First-principles data

trigonal MgZnSe2 [No. 156], neutral zinc monovacancy (V_Zn), 36-site supercell, all Δμ = 0 relative to the elemental phases
functional: r2SCAN
remark: doubtful: it includes the strain energy of another functional's geometry
defect formation energy: 4.03 eV

orthorhombic ZnBi(010) surface [No. 61], film thickness 8.1 Å
functional: PBE
theoretical band gap: 0.26 eV

rhombohedral InAlNSb [No. 160]
functional: PET-OMAD-S (machine-learned potential)
volume: 21.3 Å³/atom

rhombohedral Al2SbBi [No. 160]
functional: PBEsol+D3(BJ)
theoretical widest gap near the Fermi level: 0.674 eV
theoretical gap between filled and empty levels: 0.674 eV